When AgGaO2 (β, Pna21) is measured, the band gap is 2.1 eV.
Task: estimate the DD-r²SCANH result for 3R-silver gallium oxide.
Answer: calculated direct gap E<sub>g</sub>,dir 3.723 eV

Q: What does HSE06 give for the barium tin titanium oxide Ba<sub>2</sub>SnTiO<sub>6</sub> [Fm-3m] (under uniaxial strain of -1.5% in the [110] direction)?
A: The calculated direct gap E<sub>g</sub>,dir is 4.662 eV, the elastic strain energy is 2.793 meV atom⁻¹ and the axial stress under uniaxial loading (tensile positive) is -4.298 GPa.